Computed values

formula	space group	system	method	surface energy [J/m²]
In3Te2Se2	C2/m	(101) surface	r²SCAN+rVV10	0.38
intermetallic ScNi₄Sn	F4̄3m	(331)-oriented surface, no spin	r2SCAN meta-GGA	1.82
Mg₃Ga₂Ge₃ (magnesium gallium germanide)	Pnma	(101)-oriented surface	r2SCAN meta-GGA	0.70
ordered YW₀.₀₆₂₅Mo₀.₉₃₇₅O₃	P1̄	(112)-oriented surface	r²SCAN+U	1.59
Pb₂SnO₄ (lead tin oxide)	P4₂/mbc	(110)-oriented surface	r²SCAN+rVV10	0.50
Zn₁₆Ti₇SiO₃₂	C2/m	(111̄)-oriented surface	r2SCAN meta-GGA	1.21
NaInSe₂ (sodium indium selenide)	R3̄m	(101̄7)-oriented surface	r2SCAN meta-GGA	0.35
ordered Hf₀.₂₅Ti₀.₇₅O₂	P1̄	(011̄)-oriented surface	r2SCAN meta-GGA	1.03
Co₂PdNb₄Te₁₂ (cobalt palladium niobium telluride)	C2/m	(401̄)-oriented surface, no spin	r²SCAN+rVV10	0.29
intermetallic ZrHg	P4/mmm	(100)-oriented surface	r²SCAN+rVV10	1.81
Tb₃ThN₄ (terbium thorium nitride)	Cmmm	(010)-oriented surface	r2SCAN meta-GGA	1.13
LiHgAsO₄	I4̄	(100)-oriented surface	r2SCAN meta-GGA	0.39